optB88-vdW predicts that Tl₂SnSe₃ [P-1] (remark: doubtful: it includes the strain energy of another functional's geometry) has a ΔH_f of -0.41 eV/atom. DFT (PBEsol) gives MgPb₃Sn₂S₆ [P3m1] a ΔH_f of -0.64 eV/atom. DFT (r2SCAN) predicts that Cu2HgSnSSe3 [Amm2] has a ΔH_f of -0.29 eV/atom. SevenNet-l3i5 (machine-learned potential) predicts that FePt2Ni [P2/m] has a ΔH_f of -0.10 eV/atom. DFT (r2SCAN) predicts that InAl₅P₆ [C222] has a ΔH_f of -0.68 eV/atom. PET-OMat-S (machine-learned potential) gives NbRh₂Co [P4/mmm] a ΔH_f of -0.37 eV/atom. BLYP gives SrRh2S6 [P-31m] (remark: doubtful: it includes the strain energy of another functional's geometry) a ΔH_f of -0.53 eV/atom. PET-OMat-S (machine-learned potential) gives WMo₂Co₂ [I4mm] a ΔH_f of 0.09 eV/atom. DFT (r2SCAN) predicts that Ag₂SiS₃ [Cc] has a ΔH_f of -0.47 eV/atom. MS-PBEl predicts that AuGe₄ [Ccce] has a ΔH_f of 0.09 eV/atom. hybrid DFT (HSE06) predicts that CaLaAg [I4mm] (remark: doubtful: it includes the strain energy of another functional's geometry) has a ΔH_f of -0.12 eV/atom. DFT (LDA) predicts that TiNiCuAl [P-3m1] (remark: doubtful: it includes the strain energy of another functional's geometry) has a ΔH_f of -0.44 eV/atom. AM05 gives Sn₃Si₃N₈ [R3] (remark: doubtful: it includes the strain energy of another functional's geometry) a ΔH_f of -0.30 eV/atom. PET-OMat-S (machine-learned potential) predicts that Ni₈Al [I4/mmm] has a ΔH_f of -0.18 eV/atom. OFR2 gives CrFeIr₂ [P2/m] (remark: doubtful) a ΔH_f of -0.13 eV/atom. DFT (PBEsol) gives Zr₄ZnCdC₂ [P-6m2] a ΔH_f of -0.57 eV/atom.